Calculated properties

With r²SCAN+rVV10, we obtain for a surface Mo atom (bonded to 10 Mo, and to 2 F of the adsorbate; level with the adsorbate-free surface's top heavy atom; one of 2 alike) beside the adsorbed product of the step WF4* → WF3* + F* (earlier: WF6 dissociates at its bond to F, then the fragment gives F to the face) on adsorbate-free Mo (110) facet (adsorbed at an areal density of 0.89/nm²) (remark: the product may have lower forms) a smallest bonded Mo–Mo distance of 2.64 angstrom, a maximum bond distance r$_{max}$(Mo–Mo) of 3.18 angstrom, a closest Mo–F contact distance to the adsorbate of 2.12 angstrom and a max. Mo-F bond length (substrate-adsorbate) of 2.31 angstrom.